Task: estimate the PBEsol ΔSCF on r2SCAN+rVV10 geometries result for a surface Ru atom (bonded to 9 Ru, and to Al and C of the adsorbate; 0.1 Å above the adsorbate-free surface's top heavy atom; one of 2 alike) beside intact adsorbed AlMe2Cl on pristine Ru(0001) (coverage 0.99 per nm²) (remark: its lab check passed, but had no case like this; at best metastable, as a reacted form is lower).
Answer: Ru 3d5/2 binding energy (referenced to the Fermi level, calibrated to one measured line) 279.72 eV and ΔEB(Ru 3d5/2) relative to the substrate line -0.27 eV